DFT results

[RPBE on rescaled rev-vdW-DF2 geometries] Ta substituting for one Si atom at a depth of 0.4 Å in Sc-terminated ScSi(010), c < a < b setting (remark: the same calculation in rev-vdW-DF2 missed its lab check on pure metals; reference state: run without spin, though it may be magnetic): segregation energy (from the like site 5.4 Å deep, negative if this site is favored) = -0.23 eV
[rev-vdW-DF2//r²SCAN+rVV10] NH₂/H-terminated AlN(101̄0), with one NH₂ per surface Al and one H per surface N, reaction N-H* + SiCl4 → N-SiCl3* + HCl (first ligand exchange), 0.93 nm² supercell (remark: r2SCAN+rVV10 missed its lab check on barriers; the saddle may be that of another motion): activation barrier (from the adsorbed state) = 0.49 eV, transition-state energy (relative to the separated reactants) = -0.36 eV, reverse barrier (from an intermediate) = 0.54 eV, overall barrier (largest rise from any state to a later one, desorption included) = 0.74 eV